DFT results

Within r²SCAN, scandium diffusion via vacancies in Cu (space group Fm$\bar{3}$m) (on Cu's site, paired with a vacancy of Cu) is found to have a Q$_{B}$(Sc, TS) from Bader charge analysis of 1.55 e, a local magnetic moment on Sc in the transition state of 0 Bohr magnetons, a saddle-point relaxation volume of 6.8 Å3 and a nearest scandium-copper distance at the transition state of 2.55 Å.
Within r²SCAN, Sc migration by the vacancy mechanism in PtAl2 (space group Fm-3m) (on Al's site, paired with a vacancy of Al) is found to have a Q$_{B}$(Sc, TS) from Bader charge analysis of 1.64 e, a local magnetic moment on Sc in the transition state of 0 Bohr magnetons, a saddle-point relaxation volume of 3.1 Å3, a nearest scandium-platinum distance at the transition state of 2.61 Å and a nearest scandium-aluminum distance at the transition state of 3.03 Å.